## RuRhCo2Al4 (I4/mmm), -0.75% biaxial strain in the (001) plane
HSE06 results
N(E) within ~0.2 eV of E$_{F}$: 0.157 states/eV per atom
strain-induced change in total energy: 1.887 meV/atom
average of the two in-plane principal stresses (tension taken as positive): -3.440 GPa

## Ba4AsBr5 (Immm)
PBEsol results
Debye temperature from elastic constants: 157.3 K